- clean W(110) surface, reaction [C6H5N]H* + SiH2(NEt2)2 → [C6H5N]SiH2(NEt2)* + HNEt2 (SiH2(NEt2)2 = bis(diethylamino)silane) at a full inhibitor layer of aniline (bound by aniline → C6H6N* + ½ H2; 2.7 per nm²), 1.48 nm² supercell: r²SCAN+rVV10 (remark: an unconfirmed saddle) Bader charge of the reacting H atom at the transition state 0.46 e, Bader charge of the reacting Si atom at the transition state 2.98 e